Calculated properties

amorphous InGaZnO4 of low density (5.24 g/cm³), Zn atom (bonded to 4 O; 2.86 Å from the defect) at an O vacancy (charge 0; the missing O was bonded to 2 Ga and 1 Zn; nearest metals Ga at 1.7 Å, Ga at 1.8 Å, Zn at 1.9 Å, Zn at 2.9 Å and Zn at 3.6 Å) by HSE06 on r2SCAN geometries (remark: such values missed their lab check; a learned potential made the glass) => ⁶⁷Zn quadrupolar coupling constant C_Q 36.2 MHz